First-principles data

[transition-state theory on HSE06-D3(BJ)//r²SCAN+rVV10] α-cristobalite SiO2(101) with 4.9 Q3 silanols (single Si-OH) per nm², reaction O-H* + SiMe3(NEt2) → O-SiMe2(NEt2)* + CH4 (first ligand exchange), 1.63 nm² cell (remark: r2SCAN+rVV10 missed its lab check on barriers): lg(k/s⁻¹), adsorbed state → TS, at 100 °C = -15.0, lg(k/s⁻¹), adsorbed state → TS, at 200 °C = -9.0, lg(k/s⁻¹), adsorbed state → TS, at 300 °C = -5.1, lg(k/s⁻¹), adsorbed state → TS, at 400 °C = -2.4
[scalar-relativistic Hartree-Fock] an isolated pair of neutral Sb and Os atoms, lowest electronic state found, relative to the separate atoms (remark: not checked against measurements): interaction energy ΔE_int at 0.4 Å = 8430.8 eV, interaction energy ΔE_int at 0.45 Å = 5848.4 eV, interaction energy ΔE_int at 0.5 Å = 4193.4 eV, interaction energy ΔE_int at 0.6 Å = 2314.8 eV, interaction energy ΔE_int at 0.7 Å = 1332.2 eV, interaction energy ΔE_int at 0.8 Å = 788.9 eV
[PBE0-D3(BJ)//ωB97X-D3(BJ)] product complex of the gas-phase ligand exchange MoOF4 + SiH3N(CH3)2 → MoO(N(CH3)2)F3 + SiH3F, singlet (remark: not checked against measurements): 298 K enthalpy referenced to the isolated reactants = -97.0 kJ/mol
[r²SCAN+rVV10] a-HfO2 with a surface OH coverage of 6.7 per nm², MoCl5 adsorbed on a full inhibitor layer of (dimethylamino)trimethylsilane (bound by SiMe3(NMe2) + H* → SiC3H9* + C2H7N; 2.5 per nm²), 1.19 nm² cell (remark: one patch of a glass that a learned potential made): d_min(Cl_molecule–O_surface) = 2.90 Å, height of the precursor's Mo relative to the undisturbed layer's topmost non-H atom = -0.4 Å, Bader net charge of the adsorbate = -0.06 e
[RPBE//rev-vdW-DF2] reaction Ni(Me-amd)2(g) + SiH2I2(g) → NiSi(s) + 2 HMe-amd(g) + I2(g), HMe-amd: N,N'-dimethylacetamidine, Me-amd: N,N'-dimethylacetamidinate (remark: this method missed its lab check, putting depositions too far uphill): reaction energy without zero-point or thermal corrections = -1.09 eV, Gibbs free energy of reaction at 200 °C and 1 bar partial pressure of each gas = -1.50 eV, Gibbs free energy of reaction at 300 °C and 1 bar partial pressure of each gas = -1.62 eV, Gibbs free energy of reaction at 400 °C and 1 bar partial pressure of each gas = -1.73 eV
[r²SCAN+rVV10//rev-vdW-DF2] reaction Ti(CH3CH(CH2)CH3)F3* → Ti(CH3C(CH2)CH3)F3* + H* on Al-terminated γ-TiAl(110) (remark: this method puts whole depositions too far uphill; the slab's lower magnetic state isn't used): reaction energy E_rxn, non-interacting separate adsorbates = 0.19 eV
[r²SCAN+rVV10] Si-substituted Pca2₁ ZrO2, 6.25% of cation sites, (111) film at 0% biaxial strain, one quasi-random Zr30Si2O64 cell, uniform polarization reversal with the polar and spacer layers swapping roles: V‡ per cation site = 33.76 Å3, calculated VBM–CBM gap (at the transition state) = 4.41 eV
[RPBE] tetragonal Os2Al3 in #139, off-center substitutional Cl at the Os site (remark: not checked against measurements): formation energy relative to the most stable Cl site in the extreme Os-rich limit, where a native defect has zero formation energy = 1.50 eV, formation energy relative to the most stable Cl site in the extreme Al-rich limit, where a native defect has zero formation energy = 0.00 eV, formation energy relative to the most stable Cl site, at the midpoint of the chemical potential range = 0.21 eV